1. ZnCr2O7 (space group P21): r²SCAN static dielectric constant 6.6
2. ThOSe (space group P4/nmm): r²SCAN static dielectric constant 24.8
3. Sr3Ga2N4 (space group Pnna): r²SCAN static dielectric constant 22.0
4. InSbSe (space group Cm): r2SCAN and r2SCAN+rVV10 static dielectric constant 9.7
5. Ag3AsS4 (space group Pmn21): r²SCAN static dielectric constant 10.1
6. BaSn(AsO4)2 (space group P-3): r²SCAN static dielectric constant 11.5
7. Ca3SiO5 (space group P63mc): r²SCAN static dielectric constant 10.0
8. ZrTiO4 (space group I41/a): r²SCAN static dielectric constant 29.9; vs expt.: ZrTiO4 (Pbcn): static permittivity 42 (microwave range)